First-principles data

(V_O + H) complex near the SiO2/4H-SiC interface, polar faces, depth 5.0 Å from interface 1 into amorphous SiO2, 4H-SiC Si face (0001) by r²SCAN (remark: one site in one model; one charge is only metastable; the passivant doesn't stay bonded at the defect; its depth differs with its charge; the same calculation in HSE06 missed its lab check) -> thermodynamic transition level ε(+3/+2) relative to the 4H-SiC valence band maximum -0.22 eV, thermodynamic transition level ε(+3/+1) relative to the 4H-SiC valence band maximum -1.31 eV, thermodynamic transition level ε(+2/+1) relative to the 4H-SiC valence band maximum -2.40 eV